DFT results

Within HSE06, the (110) face of In2Te3 (indium(III) telluride) in Imm2, #44 (Te termination above In, from the bulk band edges) is found to have an ionization potential (IP) of 5.5 eV.
The (110) face of Ta2O5 (tantalum pentoxide) in Pbam, #55 (O termination above O and Ta) was studied in r²SCAN, where its out-of-plane displacement of outer oxygen atoms (positive away from the slab centre) equals 0.22 Å.
Within r2SCAN with HSE06 band edges, V_Sn in Ag2MgSnS4 in P-42m, #111 (under the most favorable growth conditions for the defect) (remark: further charges may be stable) is found to have an E_form at the VBM (q = -4) of 10.13 eV.
The (001) face of Ho3CrB7 in Cmcm, #63 (Ho termination above B and, on the other side, B termination above B and HoCrB) was studied in r²SCAN, where its γ_avg equals 2.57 J m-2 and its average of the principal surface stresses (mean of both faces, tension positive) equals 1.9 N/m.
Within r2SCAN+rVV10, the (001) face of Sn4Te3Se in Cmmm, #65 (half a layer of Sn2Te2 termination above Sn2TeSe) is found to have a mean in-plane tensile surface stress of 0.2 N/m.
Within r²SCAN, V_Zr^0 in Hf3ZrO8 in P1, #1 (Zr-rich growth conditions) is found to have an E_form of 15.8 eV.
Zr_La in BaLaAuSeS2 in Cmcm, #63 was studied in r2SCAN+rVV10 with HSE06 band edges (remark: further charges may be stable), where its ε(+/0) − Ev equals 1.76 eV and its Ec − ε(+/0) equals 0.67 eV.
Within r²SCAN, the (301) face of Ga-1212 (Sr2YCu2GaO7) (O (out of SrO3) termination above CuGa and O and, on the other side, Cu termination above SrO2 (out of SrO3) and YO) is found to have a γ_avg of 1.31 J m-2 and an average of the principal surface stresses (mean of both faces, tension positive) of 0.5 N/m.
A self-trapped hole (STH) in C12H12CaN2O8 in P21/c, #14 was studied in r2SCAN+rVV10, where its polaron binding energy equals 0.61 eV, its height of the level above the top of the valence band equals 1.77 eV and its lattice distortion energy equals 1.16 eV.
Within r2SCAN+rVV10, the (100) face of Cs2Ge2Se5 in C2/c, #15 (Se termination above Se and Cs) is found to have a mean in-plane tensile surface stress of 0.1 N/m.
Within HSE06, Sn on In's site next to a vacancy of Ga in InGaZnO4 in P2/m (an ordered alloy) (remark: Sn_In–v_Ga(+3) can rearrange into a lower defect; the host may rearrange around Sn_In–v_Ga(+3); another spin is within 0.1 eV) is found to have a magnetic moment (q = +3) of 3 Bohr magnetons.
Na_i in NASICON NaSn2(PO4)3 in R-3c, #167 (under the most favorable growth conditions for the defect) was studied in r2SCAN with HSE06 band edges, where its ΔHf (EF = E_VBM + Eg/2) equals -0.32 eV.
Within r²SCAN, the (111) face of Mg(NO3)2 (magnesium nitrate) in Pa-3, #205 (3 O termination above N3O3) is found to have a filled surface-state level above Ev of 0.23 eV, an energy separation of unfilled surface states below the conduction-band bottom of 0.28 eV and a mean in-plane tensile surface stress of 0.2 N/m.
The (001) face of CaPtCuSi2 in I-4m2, #119 (half a layer of Ca termination above Si) was studied in r²SCAN, where its work function Φ equals 2.2 eV.
Within r2SCAN with HSE06 band edges, Cl_O in Sr3GeO5 in P4/ncc, #130 (4c site (0.25, 0.25, 0.21), most favorable growth conditions for this defect) is found to have an E_form at the VBM (q = +1) of -2.50 eV and an E_form at the VBM (q = -1) of 5.73 eV.
Within r²SCAN, a self-trapped hole (STH) in CaBi2HfO6 in R3, #146 is found to have a polaron binding energy of 0.72 eV, a height of the level above the top of the valence band of 1.55 eV and a lattice distortion energy of 0.83 eV.